First-principles data

Formula & Space group & System & Theory & Remark & Result \\
\hline
La2Pt4NiGa3 & C222 & Si substituting for Ga (5-fold site), 1 in 9 & rev-vdW-DF2 & - & DOS near E$_{F}$ (about ±0.4 eV) 0.632 states/eV per atom \\
HfGeSe & P4/nmm & Br substituting for Se, sublattice concentration 1/16 & r²SCAN+D3(BJ) & doubtful & substitutional energy 1.02 eV \\
Rb$_{2}$PbGe$_{2}$Se$_{4}$ & C2/m & - & DFT (r2SCAN) & - & cell volume per atom 30.0 Å³ per atom \\
VSnSe$_{4}$ & P2/m & - & BEEF-vdW & - & cell volume per atom 26.0 Å³ per atom \\
B$_{4}$P$_{3}$As(11$\bar{2}$0) surface & P3m1 & 4.8 Å thick & DFT (PBEsol) & - & surface formation energy 1.79 J/m² \\
Y$_{2}$FeCo$_{3}$Si$_{4}$ & P$\bar{4}$m2 & - & hybrid DFT (HSE06) & - & DOS near E$_{F}$ (about ±0.4 eV) 0.269 states/eV per atom \\
Al$_{5}$P$_{4}$Sb(100) surface & I$\bar{4}$ & 17.7 Å thick & hybrid DFT (HSE06) & - & E$_{vac}$ − E$_{CBM}$ 4.17 eV \\
CsVCl$_{6}$(110) surface & F$\bar{4}$3m & 7.1 Å thick & hybrid DFT (HSE06) & - & theoretical lowest direct bandgap 2.216 eV \\